Simulation summary

r2SCAN+rVV10 run on vacuum-separated HfO₂ (001) slab containing 6 cation layers and constructed from the monoclinic structure (space group P21/c), 2×1 cell, bare, doped with 1 N for O and 1 F for O per 53 Å² cell, dopants in the second cation layer (remark: not checked against measurements) finished: mean number of cations bound to N = 4, mean bond length of N = 2.120 Å, mean Bader charge of N = -1.68 e, mean number of cations bound to F = 3, mean bond length of F = 2.240 Å, mean Bader charge of F = -0.80 e